GW (G0W0@PBE) predicts that monoclinic Na3TaF8 (C2/c) (at 4 GPa) has a computed band gap of 9.28 eV. vdW-DF-cx gives Sc3Au2Ag (P4/mmm) a computed band gap of 0.00 eV. HSE predicts that monoclinic AgNiI4 (C2) has a computed band gap of 0.85 eV. HSE gives hexagonal MgHf5 (P-62m) a computed band gap of 0.00 eV. HSE03 predicts that cubic RuPtP (F-43m) has a computed band gap of 0.00 eV. HSE gives tetragonal IrMn (P4/mmm) a computed band gap of 0.00 eV. evGW@r2SCAN predicts that orthorhombic HMnOCl (Cmc21) has a computed band gap of 6.02 eV. HSE12s gives Nb2VW (P4/mmm) a computed band gap of 0.00 eV. MS2 predicts that rhombohedral Hf3Si3N8 (R3) (+4.5% (0001) biaxial strain) has a computed band gap of 2.82 eV. OFR2 gives La2ZnIrO6 (P21/c) a computed band gap of 0.00 eV. HSE gives monoclinic AgCd2AlSe4 (Cm) (uniaxial strain ∥ [100]: +1.5%) a computed band gap of 1.18 eV. r2SCAN+D3(BJ) predicts that monoclinic Hf3Ti3S2Se10 (Cm) (same cell size and shape as Hf3Zr3S2Se10) has a computed band gap of 0.36 eV.